Computed values

Task: estimate the DFT-HSE06 result for a substitutional Cu impurity at the Ti site in rutile TiO₂ (space group No. 136) (charge -2, spin 1/2, about C2h symmetry, nucleus: Ti with 6 O at 1.85 to 2.12 Å, 3.44 Å from the atom with the most spin, mean of 2 alike) (remark: not checked against measurements).
Answer: C_Q(⁴⁷Ti) -13.3 MHz and EFG asymmetry (V_xx − V_yy)/V_zz 0.29